- Pd₃P₂S₈(0001) [P-3m1] contacted by MgB₂(10-10) [P6/mmm]: r²SCAN+rVV10 with HSE06 band edges (remark: this method failed a lab check: a barrier's change between two metals on one substrate) electron barrier height 0.546 eV, hole barrier height 1.98 eV
- La/CdTe(001): r²SCAN with HSE06 band edges (remark: this method failed a lab check: a barrier's change between two contacts on one III–V crystal; this method failed a lab check: a barrier's change between two nitrides or other such compounds on Si or Ge) electron barrier height -0.212 eV, hole barrier height 1.46 eV
- YCuS₂(100) [Pnma] contacted by Nb₂AlC(0001) [P6₃/mmc]: r²SCAN+rVV10 with HSE06 band edges (remark: this method failed a lab check: a barrier's change between two metals on one substrate) electron barrier height 0.656 eV, hole barrier height 2.00 eV
- TiSi/SiGe(001): r²SCAN with HSE06 band edges (remark: this method failed a lab check: a barrier's change between two nitrides or other such compounds on Si or Ge) electron barrier height 0.667 eV, hole barrier height 0.367 eV
- single-layer PdSe₂/Re(0001): r²SCAN+rVV10 with HSE06 band edges (remark: the sheet didn't stay whole; this method failed a lab check: a barrier's change between two contacts, against spectra) electron barrier height 1.31 eV, hole barrier height 0.939 eV
- FeP₂(101) [Pnnm] contacted by SrRuO₃(010) [Pnma]: r²SCAN+rVV10 with HSE06 band edges (remark: this method failed a lab check: a barrier's change between two metals on one substrate) electron barrier height 0.534 eV, hole barrier height 1.08 eV
- InAs(110) [F-43m] contacted by Cu₂SnTe₃(010) [Imm2]: r²SCAN+rVV10 with HSE06 band edges (remark: this method failed a lab check: a barrier's change between two metals on one substrate) electron barrier height -0.0299 eV, hole barrier height 0.321 eV
- Ta on Cd2SeTe(110): r²SCAN with HSE06 band edges (remark: this method failed a lab check: a barrier's change between two contacts on one III–V crystal; this method failed a lab check: a barrier's change between two nitrides or other such compounds on Si or Ge) electron barrier height -0.356 eV, hole barrier height 1.45 eV
- HfSi on InP(110): r²SCAN with HSE06 band edges (remark: this method failed a lab check: a barrier's change between two contacts on one III–V crystal; this method failed a lab check: a barrier's change between two nitrides or other such compounds on Si or Ge) electron barrier height 0.398 eV, hole barrier height 0.938 eV
- BaTe(100) [Fm-3m] contacted by Tm(10-10) [P6₃/mmc]: r²SCAN+rVV10 with HSE06 band edges (remark: this method failed a lab check: a barrier's change between two metals on one substrate; 4f levels left out) electron barrier height 0.0885 eV, hole barrier height 1.96 eV
- Pm-3m LaPd3(100) on Pnma SrCaGe(001), fit 3: r²SCAN+rVV10 with HSE06 band edges (remark: this method failed a lab check: a barrier's change between two metals on one substrate) electron barrier height 0.657 eV, hole barrier height 0.199 eV
- CdTe(110) [F-43m] contacted by LaSn₃(110) [Pm-3m]: r²SCAN+rVV10 with HSE06 band edges (remark: this method failed a lab check: a barrier's change between two metals on one substrate) electron barrier height 0.0436 eV, hole barrier height 1.25 eV
- LaAlO₃(0001) [R-3c] contacted by LaMg₂(111) [Fd-3m]: r²SCAN+rVV10 with HSE06 band edges (remark: this method failed a lab check: a barrier's change between two metals on one substrate) electron barrier height 0.893 eV, hole barrier height 4.35 eV
- InGaAs₂(100) [P-4m2] [zincblende (110)] contacted by NbB(010) [Cmcm], lattice match 2: r²SCAN+rVV10 with HSE06 band edges (remark: this method failed a lab check: a barrier's change between two metals on one substrate) electron barrier height 0.150 eV, hole barrier height 0.409 eV
- Pm-3m Ti3AlN(111) on Pnma SrZnO2(001): r²SCAN+rVV10 with HSE06 band edges (remark: this method failed a lab check: a barrier's change between two metals on one substrate) electron barrier height 0.598 eV, hole barrier height 3.26 eV
- CaZrO₃(010) [Pnma] contacted by WN(10-12) [P-6m2]: r²SCAN+rVV10 with HSE06 band edges (remark: this method failed a lab check: a barrier's change between two metals on one substrate) electron barrier height 1.67 eV, hole barrier height 3.97 eV